Simulation summary

At the DFT-PBEsol level, MgZn₃O₄ (Pm3̄m) shows a G_VRH of 82.47 GPa, a Hill Young's modulus EH of 214.7 GPa, an ω_max(Γ) of the simulation cell of 474.6 cm⁻¹, an energy of mixing ΔE_mix (reference states: MgO and ZnO, both in space group Fm3̄m) of -6.230 meV per atom, a νH of 0.302 and a vL (polycrystal) of 6.896 km/s.